First-principles data

- Mg4ZnO5 (space group Cmcm): DFT-HSE06 net magnetic moment 0.00 μB/atom
- Pm29CdN29S (space group P4/m): DFT-r2SCAN density 7.87 g/cm³
- Al5P3Te3 (space group Cc), vanadium substituting for Al: the study of a defect (r²SCAN, against HSE06's band edges) defect's formation energy in mid-gap, under the growth that favours it 1.18 eV
- Lu5Ge3 (space group Pnma): DFT-r2SCAN volume 23.3 Å³/atom
- ilmenite-type CuVO3 (space group R-3): DFT-r2SCAN volume 9.9 Å³/atom
- Sc3Zn2AlN (space group Fd-3m): DFT-PBEsol bulk modulus 114 GPa
- Na11V4O16 (space group Pm): r²SCAN+U shear modulus 14 GPa, Young's modulus 37 GPa
- LaCo2Al9 (space group P6/mmm), (30-31) surface: DFT-r2SCAN surface energy 0.80 J/m2
- Re3Co (space group P6_3/mmc): DFT-r2SCAN shear modulus 180 GPa, Young's modulus 461 GPa
- Sc4TaN4 (space group P3m1), dilute O solute: DFT-r2SCAN heat of solution of O on N's site -6.87 eV, heat of solution of O on N's site at saturation 0.13 eV, change of volume by one atom of O on N's site -1.0 Å³
- Na3Ti8B18 (space group P-6m2): r²SCAN+rVV10 (remark: with most of the surface rearranged) elongation of the equilibrium shape 1, flatness of the equilibrium shape 13.25, share of the equilibrium shape on its main form of face 87 %, mean surface energy of the equilibrium shape 0.64 J/m²
- hafnium trifluoride (HfF3) (space group Pnma): DFT-r2SCAN formation energy -3.48 eV/atom